compound & symmetry & case & functional & result \\
\hline
monoclinic ZrO$_2$(001) after fluorination, with 7.5 F atoms/nm² in bridge sites & - & surface Zr atom (bonded to 5 O and 2 F; 1.4 Å below the surface's top heavy atom; one of 4 alike) & r2SCAN on r2SCAN+rVV10 geometries & Bader charge of Zr (ground state) 2.69 e; Bader charge of Zr (with the core hole, counting its charge) 2.77 e \\
HfZrO4 & Pc & Au on Hf's site, polar orthorhombic phase, Hf and Zr in alternate (001) planes, charge -1 & r²SCAN & Bader charge of Zr (one atom 3.3 Å from the defect's centre) 2.65 e; Bader charge of Zr (one atom 3.4 Å from the defect's centre) 2.67 e; Bader charge of Zr (mean over 2 atoms 3.5 Å from the defect's centre) 2.66 e; Bader charge of O (one atom 3.6 Å from the defect's centre) -1.32 e; Bader charge of Hf (mean over 2 atoms 3.6 Å from the defect's centre) 2.65 e; Bader charge of Hf (one atom 3.7 Å from the defect's centre) 2.65 e \\